formula	case	functional	remark	gallium-71 quadrupolar coupling C_Q [MHz]
low-density a-InGaZnO₄ (ρ = 4.75 g/cm³)	Ga atom (bonded to 4 O; 3.24 Å from the defect) at interstitial H (charge -1; as H on metal; nearest metals In at 1.7 Å, In at 3.0 Å, Ga at 3.2 Å, In at 3.3 Å and Zn at 3.6 Å)	HSE06 on r²SCAN geometries	such values missed their lab check; a learned potential made the glass; usually not the lowest form at this charge	-15.7